Simulation summary

| Crystal | Space group | System | Theory | Remark | Result | measured |
|---|---|---|---|---|---|---|
| Sm2Cu2Tl | Cmmm, no. 65 | - | RPBE | +0.95 eV on another face | adsorption energy of H less that of OH by RPBE 1.35 eV | - |
| Sc5Sn4 | Pnma, no. 62 | (101)-oriented surface | DFT-r2SCAN | - | surface energy 1.03 J/m² | - |
| Bi4As2Se3 | P-3m1, no. 164 | - | HSE06+D3 | - | net moment 0.00 μB per atom | - |
| rhombohedral BiAlO3 | R3c | - | r2SCAN+rVV10 | - | density 8.59 g/cm³; cohesive energy 5.29 eV/atom | density 8.201 g/cm³ (perovskite, from unit-cell volume) |
| KAg7Al8O16 | P-6m2, no. 187 | - | DFT-HSE06 | - | energy of formation -2.04 eV per atom | - |
| body-centered cubic Zr | - | (110)-oriented surface | DFT-r2SCAN | - | work function 4.23 eV | Zr (β (bcc), Im-3m): work function 4 eV (polycrystal) |
| YBi3S6 | P21/m | - | r2SCAN+rVV10 | - | bulk modulus 48 GPa | - |
| K4CdAs2 | R-3m, no. 166 | - | DFT-HSE06 | - | net moment 0.00 μB per atom | - |